1. tetragonal ClLaO, valence-band holes: HSE06 + SOC 900 K Seebeck coefficient when doped to 1e+18 carriers per cubic centimeter 851 uV/K, 900 K Seebeck coefficient when doped to 1e+19 carriers per cubic centimeter 652 uV/K, 900 K Seebeck coefficient when doped to 1e+20 carriers per cubic centimeter 454 uV/K, 900 K Seebeck coefficient when doped to 1e+21 carriers per cubic centimeter 260 uV/K